{"formula": "GaInSe2Te2Zn", "sg": "No. 1", "xc": "r2SCAN and r2SCAN+rVV10", "εs": 10.9}
{"formula": "Cl4Li2Zn", "sg": "No. 227", "xc": "DFT-r2SCAN", "mean Li on-site force constant [N/m]": 25, "mean Zn on-site force constant [N/m]": 116, "mean Cl on-site force constant [N/m]": 69}
{"formula": "C6H8N2NiO4S", "sg": "No. 63", "xc": "r2SCAN+rVV10", "magnetic moment per atom [μB/atom]": 0.00}
{"formula": "Ca6SSe5", "sg": "No. 12", "xc": "r2SCAN+rVV10", "E_hull [meV atom⁻¹]": 5, "cohesive energy (E_coh) [eV/atom]": 4.85, "density ρ [g/cm³]": 3.65}